Simulation summary

Q: What does r2SCAN shifted to the HSE06 gap give for dimagnesium titanate (space group C2)?
A: The direct-transition absorption onset at α = 1 × 10⁴ cm⁻¹ is 5.11 eV, the theoretical excess of the optical onset over the energy gap is 0.03 eV, the direct-transition absorption onset at α = 10 × 10⁴ cm⁻¹ is 5.42 eV, the α<sub>dir</sub>(589 nm) is 0.00 per μm and the limiting efficiency of a 0.5-micrometre-thick solar cell based on the direct absorption spectrum is 0.0 %.

Task: estimate the r²SCAN result for CrNi<sub>12</sub>Pt<sub>3</sub> (space group P4/mmm).
Answer: formation enthalpy 0.0 eV/atom